DFT results

Q: What does BLYP give for FePd4Si2 (R-3m)?
A: The average DOS within approximately ±0.2 eV of the Fermi level is 0.626 states/eV per atom, the spin polarization near the Fermi level is -40.79 % and the maximum site-projected spin moment is 2.667 μB.

Task: estimate the vdW-DF-cx result for Ti2TaCu6 (P6/mmm) (at 4.5 GPa).
Answer: average DOS within approximately ±0.2 eV of the Fermi level 0.481 states/eV per atom